formula	case	functional	remark	result
near-interfacial V_O in an amorphous La$_{2}$O$_{3}$/SiO$_{2}$ bilayer, both layers amorphous	5.9 Å into the amorphous SiO2 from interface 1, total charge 0, reaction: Si-Si + HF → Si-F + H-Si	HISS + transition-state theory with a kT/h prefactor	one path at one site in one model; an end point may not be fully relaxed; not checked against measurements	log10(k$_{f}$/s⁻¹) with zero-point energy correction at 125 °C 0.5; log10(k$_{f}$/s⁻¹) with zero-point energy correction at 400 °C 5.8; log10 k_−1 (k_−1 in s⁻¹, reverse step, ZPE-corrected) at 125 °C -23.2; log10 k_−1 (k_−1 in s⁻¹, reverse step, ZPE-corrected) at 400 °C -8.2
a regular As-As bond near the interface of Al2O3 on As-terminated In0.5Ga0.5As(001)	1.2 Å into the In0.5Ga0.5As from interface 1, the upper As-terminated (001) face of In0.5Ga0.5As against Al2O3, total charge 0, reaction: among the atoms of As-As + NH3, a step that breaks As-Al, O-Al and N-H and forms As-H	HSE06 + transition-state theory with a kT/h prefactor	one path at one site in one model; a more direct path may be much lower; the reactants have a lower arrangement; not checked against measurements	log10(k$_{f}$/s⁻¹) with zero-point energy correction at 125 °C 0.0; log10(k$_{f}$/s⁻¹) with zero-point energy correction at 400 °C 5.5